Simulation summary

| Compound | Case | Functional | Remark | Result |
|---|---|---|---|---|
| bare Ir(111) | ordered monolayer of the phosphonic acid C6H6F9O3P (R-PO(OH)2 → RPO3H* + ½ H2, R = 1H,1H,2H,2H-perfluorohexyl) | BEEF-vdW on rev-vdW-DF2 geometries | this kind of calculation missed its lab check | packing density with the lowest energy per molecule (out of 2.24, 2.62 and 3.14) 3.14 molecules/nm² |
| bare NiAl(110) surface | ordered monolayer of the carboxylic acid C13H23F3O2 (R-COOH → RCOO* + ½ H2, R = 12,12,12-trifluorododecyl) | r²SCAN+rVV10 on rev-vdW-DF2 geometries | this kind of calculation missed its lab check | packing density with the lowest energy per molecule (out of 2.89, 3.46 and 4.33) 4.33 molecules/nm² |
| bare GaN(10-10) surface | ordered monolayer of the thiol C6H5F9S (R-SH → RS* + H*, R = 1H,1H,2H,2H-perfluorohexyl, H* on a surface anion) | rev-vdW-DF2 | this kind of calculation missed its lab check | packing density with the lowest energy per molecule (out of 2.03, 2.43 and 3.04) 2.03 molecules/nm² |
| bare Ni(111) | ordered monolayer of the alkyne C8H6 (R-C≡CH → RCC* + ½ H2, R = phenyl) | r²SCAN+rVV10 on rev-vdW-DF2 geometries | this kind of calculation missed its lab check | packing density with the lowest energy per molecule (out of 3.21, 3.85 and 4.81) 3.21 molecules/nm² |
| bare (111)-oriented aluminum surface | ordered monolayer of the thiol C11H24OS (R-SH → RS* + ½ H2, R = 11-hydroxyundecyl) | BEEF-vdW on rev-vdW-DF2 geometries | this kind of calculation missed its lab check | packing density with the lowest energy per molecule (out of 3.63, 4.15 and 4.84) 3.63 molecules/nm² |